Q: What does HISS give for HfV6Mn2 (C2/m)?
A: The DOS within ~0.2 eV of E$_F$ is 0.505 states/eV per atom.